Calculated properties

- 4H-SiC, K substituting for Si (K(Si)), 4H polytype, quasi-cubic (k) Si site, charge +1, 2 unpaired electrons, no free-carrier scattering, 1e20 defects/cm³, averaged over directions: r2SCAN + T-matrix and Boltzmann transport (remark: this method missed its lab check on dopants that give free carriers; leaves out scattering by the defect's spin or reorientation) lattice thermal conductivity at 300 K (with only the defect's mass change) 378 W/(m K)
- β-Si3N4, Sr substituting for Si (Sr(Si)), charge -2, Sr relaxed off the site, like an interstitial beside a vacancy, no free-carrier scattering, 1e20 defects/cm³, averaged over directions: HSE06 (partly with r2SCAN force constants) + T-matrix and Boltzmann transport (remark: the same calculation in r2SCAN missed its lab check on dopants that give free carriers; this method makes the pure crystal's conductivity far too high) lattice thermal conductivity at 300 K (with only the defect's mass change) 106 W/(m K)
- w-AlN, Ti substituting for Al (Ti(Al)), charge -1, 2 unpaired electrons, no free-carrier scattering, 1e20 defects/cm³, averaged over directions: r2SCAN + T-matrix and Boltzmann transport (remark: this method missed its lab check on dopants that give free carriers; leaves out scattering by the defect's spin or reorientation) lattice thermal conductivity at 300 K (with only the defect's mass change) 259 W/(m K)
- wurtzite ZnO in No. 186, Cr substituting for Zn (Cr(Zn)), charge +2, 2 unpaired electrons, no free-carrier scattering, 1e20 defects/cm³, averaged over directions: r2SCAN + T-matrix and Boltzmann transport (remark: this method missed its lab check on dopants that give free carriers; leaves out scattering by the defect's spin or reorientation) lattice thermal conductivity at 300 K (with only the defect's mass change) 47.4 W/(m K)
- ZnInGaO4 in No. 160, interstitial Al atom (Al(i)), ordered model, charge +3, no free-carrier scattering, 1e20 defects/cm³, averaged over directions: r2SCAN + T-matrix and Boltzmann transport (remark: this method missed its lab check on dopants that give free carriers; the defect's scattering is probably a little low; the real, disordered material conducts heat much less well) lattice thermal conductivity at 300 K (free paths limited by boundaries to 20 nm) 4.15 W/(m K), lattice thermal conductivity at 300 K (free paths limited by boundaries to 100 nm) 6.25 W/(m K), lattice thermal conductivity at 300 K (free paths limited by boundaries to 1000 nm) 9.81 W/(m K)
- cubic AlAs, interstitial F atom (F(i)), charge -1, no free-carrier scattering, 1e20 defects/cm³: r2SCAN + T-matrix and Boltzmann transport (remark: this method missed its lab check on dopants that give free carriers; the defect's scattering is probably a little low) lattice thermal conductivity at 300 K (with only the defect's force-constant change, as if it had no mass) 47.7 W/(m K)